Calculated properties

## La<sub>3</sub>Bi<sub>2</sub>Te (Immm, orthorhombic), neutral tellurium self-interstitial (Te<sub>i</sub>), 30-atom cell, μ<sub>i</sub> = μ<sub>i</sub>(pure element)
DFT-r2SCAN results
defect formation energy: 1.4 eV

## Y<sub>2</sub>ScIn<sub>2</sub>(100) (P4/mbm, tetragonal), 11.7-Å-thick slab
BEEF-vdW results
remark: doubtful: it includes the strain energy of another functional's geometry
surface energy: 1.3 J/m²